Formula; Symmetry; Case; Theory; Calculated E_g [eV]
Ag2HgSe2SiTe2; Aem2; -; HSE06; 1.1
Ti3Cu4Ge2; P-62m; (10-10) surface, 15.9 Å film; HISS; 0.0